We ran ωB97X-D3(BJ) on gaseous HfBr4 (name: hafnium tetrabromide) and found that its distance from central Hf to ligand Br is 2.455 Å, its minimum Br-Hf-Br angle is 109 deg and its maximum bond angle θ(Br-Hf-Br) is 110 deg. We ran PBE0-D3(BJ) on gaseous HfBr(NMe2)3 and found that its R(Hf-Br), central atom-ligand is 2.546 Å, its R(Hf-N), central atom-ligand is 2.007 Å, its intrinsic atomic orbital partial charge on the central hafnium is 1.27 e and its Bader charge of the central Hf atom is 2.38 e. We ran ωB97X-D3(BJ) on gaseous HfBr4⁻ (doublet, anion of: hafnium tetrabromide) and found that its distance from central Hf to ligand Br is 2.556 Å, its minimum Br-Hf-Br angle is 98 deg and its maximum bond angle θ(Br-Hf-Br) is 137 deg.